Simulation summary

Compound, Symmetry, Theory, Incompressibility [GPa]
Cu4La2Ca2O9, #12, r2SCAN+rVV10, 134
Y2LuLi3As4, #166, r2SCAN meta-GGA, 70
Au2ScGd, #225, r2SCAN meta-GGA, 99
In3Pd2NiLu3, #189, r2SCAN meta-GGA, 101
GaInZn3O6, #160, r2SCAN meta-GGA, 167
Y2LuAs3, #164, r2SCAN meta-GGA, 83
Ni2VHf3Si4, #8, r2SCAN meta-GGA, 161
GaCuPt, #44, r2SCAN meta-GGA, 182
Li6BN2H3, #139, r2SCAN meta-GGA, 42
VCaSiO5, #9, r2SCAN meta-GGA, 130
Cr3GdSi2, #191, r2SCAN meta-GGA, 96
HfVB4, P6/mmm, r2SCAN meta-GGA, 272
ScTlCs2Br6, #225, r2SCAN+rVV10, 20
Pt7ZnSi, Amm2, r2SCAN meta-GGA, 238
V2CN, #166, DFT (PBE), 304
CaNi2Ge2, I4/mmm, r2SCAN meta-GGA, 97